Simulation summary

According to PBE, Ti$_5$HfCN$_5$ (space group Cm, No. 8) (uniaxial strain ∥ [100]: +0.5%) has a longest distance from Hf to its first shell of neighbours of 2.220 Å and a mean transverse strain of -0.092 %.

At the PBE level, HfVO$_4$ (space group Cmmm, No. 65) (uniaxial strain ∥ [001]: -0.5%) shows a longest distance from Hf to its first shell of neighbours of 2.100 Å and a mean transverse strain of 0.187 %.